Q: What does r2SCAN+rVV10//rev-vdW-DF2 give for an adlayer of SiF on Mo(110) (1.12 nm² cell)?
A: The mean formation energy per adsorbate (13.4 per nm², against HF(g), SiH4(g) and H2(g)) is -2.28 eV.

Task: estimate the optB88-vdW//rev-vdW-DF2 result for the ruthenium (10-11) surface with adsorbed Al(CH<sub>3</sub>) (simulation cell of 0.93 nm² in the surface plane) (remark: not checked against measurements).
Answer: mean formation energy per adsorbate (9.7 per nm², against Al(s), CH4(g) and H2(g)) -1.24 eV and mean formation energy per adsorbate (10.8 per nm², against Al(s), CH4(g) and H2(g)) -1.03 eV

Task: estimate the rev-vdW-DF2 result for Si-terminated CoSi<sub>2</sub>(111) with an adlayer of N atoms (simulation cell of 1.12 nm² in the surface plane) (remark: not checked against measurements; the surface itself rearranges; at best metastable in rev-vdW-DF2; may be far too high, as forms that rebuild the surface were set aside).
Answer: mean formation energy per adsorbate (11.7 per nm², against N2(g)) -0.29 eV and mean formation energy per adsorbate (14.3 per nm², against N2(g)) -0.22 eV

Task: estimate the optB88-vdW//rev-vdW-DF2 result for an adsorbed layer of CH<sub>3</sub>CH(CH<sub>3</sub>)O on Al-terminated Al<sub>3</sub>Ti(110) (simulation cell of 1.4 nm² in the surface plane) (remark: not checked against measurements; the surface itself rearranges; may be far too high, as forms that rebuild the surface were set aside).
Answer: mean formation energy per adsorbate (6.4 per nm², against CH4(g), H2O(g) and H2(g)) 1.16 eV

Task: estimate the r2SCAN+rVV10//rev-vdW-DF2 result for C<sub>2</sub>H<sub>5</sub>* on Al-terminated θ-CuAl<sub>2</sub>(001) (simulation cell of 1.46 nm² in the surface plane) (remark: not checked against measurements).
Answer: mean formation energy per adsorbate (0.7 per nm², against CH4(g) and H2(g)) 1.01 eV, mean formation energy per adsorbate (1.4 per nm², against CH4(g) and H2(g)) 0.99 eV and mean formation energy per adsorbate (2.7 per nm², against CH4(g) and H2(g)) 0.98 eV

Task: estimate the optB88-vdW//rev-vdW-DF2 result for Si-terminated TaSi<sub>2</sub>(10-12) with an adlayer of O atoms (simulation cell of 1.53 nm² in the surface plane) (remark: not checked against measurements).
Answer: mean formation energy per adsorbate (0.7 per nm², against O2(g)) -4.04 eV and mean formation energy per adsorbate (2.0 per nm², against O2(g)) -4.02 eV

Task: estimate the rev-vdW-DF2 result for an overlayer of CN on the N-terminated (10-11) surface of ε-TaN (simulation cell of 1.12 nm² in the surface plane) (remark: not checked against measurements).
Answer: mean formation energy per adsorbate (0.9 per nm², against CH4(g), NH3(g) and H2(g)) 0.84 eV, mean formation energy per adsorbate (1.8 per nm², against CH4(g), NH3(g) and H2(g)) 0.89 eV, mean formation energy per adsorbate (3.6 per nm², against CH4(g), NH3(g) and H2(g)) 1.04 eV, mean formation energy per adsorbate (4.5 per nm², against CH4(g), NH3(g) and H2(g)) 1.36 eV, mean formation energy per adsorbate (5.4 per nm², against CH4(g), NH3(g) and H2(g)) 1.56 eV and mean formation energy per adsorbate (7.1 per nm², against CH4(g), NH3(g) and H2(g)) 1.95 eV

Task: estimate the rev-vdW-DF2 result for an adsorbed layer of CH<sub>3</sub>O on Si-terminated Mo<sub>3</sub>Si(110) (simulation cell of 1.35 nm² in the surface plane) (remark: not checked against measurements; the surface itself rearranges; at best metastable in rev-vdW-DF2).
Answer: mean formation energy per adsorbate (12.6 per nm², against CH4(g), H2O(g) and H2(g)) 0.90 eV

Task: estimate the RPBE//rev-vdW-DF2 result for surface-bound CHC on the Si-terminated (112) plane of tetragonal-phase MoSi<sub>2</sub> (simulation cell of 1.24 nm² in the surface plane) (remark: not checked against measurements; the surface itself rearranges).
Answer: mean formation energy per adsorbate (0.8 per nm², against CH4(g) and H2(g)) 3.05 eV, mean formation energy per adsorbate (2.4 per nm², against CH4(g) and H2(g)) 3.23 eV, mean formation energy per adsorbate (4.8 per nm², against CH4(g) and H2(g)) 3.60 eV, mean formation energy per adsorbate (5.6 per nm², against CH4(g) and H2(g)) 3.66 eV, mean formation energy per adsorbate (7.3 per nm², against CH4(g) and H2(g)) 3.81 eV and mean formation energy per adsorbate (8.1 per nm², against CH4(g) and H2(g)) 3.89 eV

Task: estimate the optB88-vdW//rev-vdW-DF2 result for Al-terminated γ-TiAl(110) bearing a NH<sub>2</sub> adlayer (simulation cell of 1.37 nm² in the surface plane) (remark: not checked against measurements; the surface itself rearranges).
Answer: mean formation energy per adsorbate (5.8 per nm², against NH3(g) and H2(g)) -0.90 eV and mean formation energy per adsorbate (8.8 per nm², against NH3(g) and H2(g)) -0.83 eV

Q: What does rev-vdW-DF2 give for an adlayer of atomic C on Al/Ir-terminated IrAl(110) (1.02 nm² cell) (remark: not checked against measurements; the surface itself rearranges; at best metastable in rev-vdW-DF2)?
A: The mean formation energy per adsorbate (7.8 per nm², against CH4(g) and H2(g)) is 3.01 eV.

Task: estimate the RPBE//rev-vdW-DF2 result for an adlayer of CH3O on Ir(211) (1.09 nm² cell) (remark: the surface itself rearranges).
Answer: mean formation energy per adsorbate (12.8 per nm², against CH4(g), H2O(g) and H2(g)) 2.69 eV

Task: estimate the RPBE//rev-vdW-DF2 result for an adsorbed layer of SiF on Si-terminated C54-TiSi<sub>2</sub>(111) (simulation cell of 1.36 nm² in the surface plane) (remark: not checked against measurements; the surface itself rearranges; lies above a mixture of thinner and denser layers in rev-vdW-DF2).
Answer: mean formation energy per adsorbate (2.9 per nm², against HF(g), SiH4(g) and H2(g)) -0.99 eV and mean formation energy per adsorbate (10.3 per nm², against HF(g), SiH4(g) and H2(g)) -0.84 eV

Task: estimate the optB88-vdW//rev-vdW-DF2 result for adsorbed layer of O atoms on Si-terminated tetragonal WSi<sub>2</sub>(112) (simulation cell of 1.24 nm² in the surface plane) (remark: not checked against measurements; the surface itself rearranges; lies above a mixture of thinner and denser layers in rev-vdW-DF2).
Answer: mean formation energy per adsorbate (7.2 per nm², against O2(g)) -3.64 eV and mean formation energy per adsorbate (9.6 per nm², against O2(g)) -3.83 eV

Q: What does rev-vdW-DF2 give for an adlayer of CH3C on Ni/Si-terminated NiSi(010) (axes b < a < c) (1.16 nm² cell) (remark: not checked against measurements; the surface itself rearranges; at best metastable in rev-vdW-DF2)?
A: The mean formation energy per adsorbate (9.5 per nm², against CH4(g) and H2(g)) is 2.27 eV.

Task: estimate the optB88-vdW//rev-vdW-DF2 result for an adlayer of MoCp on Mo/N-terminated β-Mo2N(001) (1.08 nm² cell) (remark: not checked against measurements; lies above a mixture of thinner and denser layers in rev-vdW-DF2).
Answer: mean formation energy per adsorbate (1.9 per nm², against Mo(s), CH4(g) and H2(g)) 4.76 eV

Q: What does r2SCAN+rVV10//rev-vdW-DF2 give for the rhodium (111) surface with adsorbed CH<sub>3</sub>C (simulation cell of 1.01 nm² in the surface plane) (remark: the slab's lower magnetic state isn't used)?
A: The mean formation energy per adsorbate (1.0 per nm², against CH4(g) and H2(g)) is 0.91 eV, the mean formation energy per adsorbate (4.0 per nm², against CH4(g) and H2(g)) is 0.97 eV, the mean formation energy per adsorbate (5.0 per nm², against CH4(g) and H2(g)) is 0.99 eV, the mean formation energy per adsorbate (6.0 per nm², against CH4(g) and H2(g)) is 1.01 eV, the mean formation energy per adsorbate (7.0 per nm², against CH4(g) and H2(g)) is 1.05 eV and the mean formation energy per adsorbate (7.9 per nm², against CH4(g) and H2(g)) is 1.10 eV.

Q: What does RPBE//rev-vdW-DF2 give for atomic boron adsorbed as a layer on Ni(111) (simulation cell of 0.85 nm² in the surface plane) (remark: not checked against measurements; the surface itself rearranges; may be far too high, as forms that rebuild the surface were set aside; the thin slab's top layer has slid)?
A: The mean formation energy per adsorbate (15.3 per nm², against BH3(g) and H2(g)) is -0.98 eV.

Q: What does r2SCAN+rVV10//rev-vdW-DF2 give for the cobalt (0001) surface with adsorbed Al(CH<sub>3</sub>) (simulation cell of 0.85 nm² in the surface plane) (remark: not checked against measurements; at best metastable in rev-vdW-DF2; a forced packing, past saturation; its magnetic state may differ from rev-vdW-DF2's)?
A: The mean formation energy per adsorbate (11.8 per nm², against Al(s), CH4(g) and H2(g)) is 0.16 eV.

Task: estimate the rev-vdW-DF2 result for an adlayer of dmap on Al/Ni-terminated NiAl(110) (1.64 nm² cell, dmap: 1-dimethylamino-2-propoxide) (remark: not checked against measurements).
Answer: mean formation energy per adsorbate (0.6 per nm², against CH4(g), H2O(g), NH3(g) and H2(g)) 2.90 eV, mean formation energy per adsorbate (1.2 per nm², against CH4(g), H2O(g), NH3(g) and H2(g)) 3.07 eV, mean formation energy per adsorbate (1.8 per nm², against CH4(g), H2O(g), NH3(g) and H2(g)) 3.12 eV, mean formation energy per adsorbate (2.4 per nm², against CH4(g), H2O(g), NH3(g) and H2(g)) 3.33 eV, mean formation energy per adsorbate (3.0 per nm², against CH4(g), H2O(g), NH3(g) and H2(g)) 3.49 eV and mean formation energy per adsorbate (4.3 per nm², against CH4(g), H2O(g), NH3(g) and H2(g)) 3.76 eV

Task: estimate the r2SCAN+rVV10//rev-vdW-DF2 result for Si-terminated NiSi<sub>2</sub>(111) with an adlayer of N atoms (simulation cell of 1.15 nm² in the surface plane) (remark: not checked against measurements; the surface itself rearranges; may be far too high, as forms that rebuild the surface were set aside).
Answer: mean formation energy per adsorbate (9.5 per nm², against N2(g)) -0.24 eV

Q: What does optB88-vdW//rev-vdW-DF2 give for a layer of SiF adsorbed on the silicon-terminated (210) face of HfSi (indexed with b < c < a) (simulation cell of 1.07 nm² in the surface plane) (remark: not checked against measurements)?
A: The mean formation energy per adsorbate (3.7 per nm², against HF(g), SiH4(g) and H2(g)) is -1.45 eV, the mean formation energy per adsorbate (7.5 per nm², against HF(g), SiH4(g) and H2(g)) is -1.43 eV, the mean formation energy per adsorbate (9.4 per nm², against HF(g), SiH4(g) and H2(g)) is -1.40 eV, the mean formation energy per adsorbate (11.2 per nm², against HF(g), SiH4(g) and H2(g)) is -1.32 eV, the mean formation energy per adsorbate (12.2 per nm², against HF(g), SiH4(g) and H2(g)) is -1.26 eV and the mean formation energy per adsorbate (13.1 per nm², against HF(g), SiH4(g) and H2(g)) is -1.18 eV.

Task: estimate the RPBE//rev-vdW-DF2 result for an adlayer of CN on Si-terminated IrSi(011) (axes b < a < c) (1.57 nm² cell) (remark: not checked against measurements; the surface itself rearranges).
Answer: mean formation energy per adsorbate (7.6 per nm², against CH4(g), NH3(g) and H2(g)) 2.97 eV, mean formation energy per adsorbate (8.3 per nm², against CH4(g), NH3(g) and H2(g)) 3.08 eV and mean formation energy per adsorbate (11.4 per nm², against CH4(g), NH3(g) and H2(g)) 3.52 eV

Task: estimate the rev-vdW-DF2 result for OH on CoSi(100) with mixed Co/Si termination (simulation cell of 1.17 nm² in the surface plane) (remark: not checked against measurements; the surface itself rearranges; at best metastable in rev-vdW-DF2).
Answer: mean formation energy per adsorbate (11.9 per nm², against H2O(g) and H2(g)) -0.57 eV and mean formation energy per adsorbate (15.4 per nm², against H2O(g) and H2(g)) -0.30 eV

Q: What does optB88-vdW//rev-vdW-DF2 give for an adsorbed layer of C<sub>2</sub>H<sub>5</sub> on Al-terminated Al<sub>3</sub>Ta(110) (simulation cell of 1.4 nm² in the surface plane) (remark: not checked against measurements; the surface itself rearranges; at best metastable in rev-vdW-DF2; may be far too high, as forms that rebuild the surface were set aside)?
A: The mean formation energy per adsorbate (9.3 per nm², against CH4(g) and H2(g)) is 1.81 eV.

Task: estimate the r2SCAN+rVV10//rev-vdW-DF2 result for the platinum (111) surface with adsorbed SiH (simulation cell of 1.29 nm² in the surface plane) (remark: the surface itself rearranges; may be far too high, as forms that rebuild the surface were set aside).
Answer: mean formation energy per adsorbate (7.8 per nm², against SiH4(g) and H2(g)) -2.14 eV

Q: What does optB88-vdW//rev-vdW-DF2 give for an adlayer of acac on the Al/Sc-terminated Al<sub>3</sub>Sc(111) surface (1.16 nm² cell, acac: acetylacetonate) (remark: not checked against measurements)?
A: The mean formation energy per adsorbate (0.9 per nm², against CH4(g), H2O(g) and H2(g)) is 2.66 eV, the mean formation energy per adsorbate (1.7 per nm², against CH4(g), H2O(g) and H2(g)) is 2.61 eV and the mean formation energy per adsorbate (2.6 per nm², against CH4(g), H2O(g) and H2(g)) is 2.69 eV.